{"formula": "InGaZnO4 with an amorphous structure", "case": "O atom (bonded to 3 In and 1 Ga; 3.51 Å from the defect) at interstitial H (charge +1; as a hydroxyl; nearest metals Ga at 2.5 Å, Zn at 2.6 Å, Zn at 2.7 Å, In at 2.7 Å and Zn at 3.1 Å)", "xc": "LAK on r2SCAN geometries", "remark": "such values missed their lab check; a learned potential made the glass", "oxygen-17 quadrupolar coupling C_Q [MHz]": -2.65}